interstitial O at the Σ5 (310)[001] symmetric tilt grain boundary in CsCl-type NiAl, 3.86 solute atoms per nm² by PBEsol + Landauer transport (remark: the same calculation in r2SCAN missed its lab check on pure metals' clean boundaries; the solute changed the boundary's structure) => specific resistance added to the clean boundary's 0.406 fΩ m², specific resistance 0.962 fΩ m², mean electron reflection probability 49.2 %, Landauer conductance per area 0.5111 ×10¹⁵ S/m²